gaseous Si(SiMe3)F2, name: difluoro(trimethylsilyl)silicon; r2SCAN-D4//ωB97X-D3(BJ); adiabatic ionization energy: 6.86 eV
gaseous CCl2I2, name: dichlorodiiodomethane; PBE0-D3(BJ)//ωB97X-D3(BJ) (remark: not checked against measurements); adiabatic ionisation energy to the rearranged cation: 9.00 eV; vertical electron affinity (VEA): 1.18 eV; adiabatic electron affinity (EA_a): 1.95 eV; vertical detachment energy (VDE) of the anion: 2.78 eV
gaseous ZnMeBr, name: bromo(methyl)zinc; B2GP-PLYP-D3(BJ)//ωB97X-D3(BJ) (remark: not checked against measurements); adiabatic ionization energy: 10.08 eV; adiabatic electron affinity (EA_a): 0.23 eV; vertical detachment energy (VDE) of the anion: 1.29 eV
gaseous NFCl2, name: dichlorofluoroamine; B2GP-PLYP-D3(BJ)//ωB97X-D3(BJ) (remark: not checked against measurements); adiabatic ionization energy: 10.25 eV; vertical electron affinity (VEA): 0.49 eV; adiabatic electron affinity EA_ad (anion fragments into a weakly bound complex): 2.32 eV
gaseous WF5(OtBu), name: (tert-butoxo)pentafluorotungsten; r2SCAN-D4//ωB97X-D3(BJ) (remark: not checked against measurements; the ion is at best metastable); adiabatic ionization energy: 10.09 eV
gaseous Mo(O)Et, name: ethyloxomolybdenum; CCSD(T)//ωB97X-D3(BJ) (remark: not checked against measurements; a ground state's spin is unsure); adiabatic ionisation energy to the rearranged cation: 7.15 eV; adiabatic electron affinity (EA_a): 1.08 eV; vertical detachment energy (VDE) of the anion: 1.10 eV
gaseous SiClI, name: chloroiodosilylene; r2SCAN-D4//ωB97X-D3(BJ); adiabatic ionization energy: 8.84 eV
gaseous CF3CHCHCF2; ωB97M-V//ωB97X-D3(BJ) (remark: not checked against measurements); adiabatic ionization energy: 8.21 eV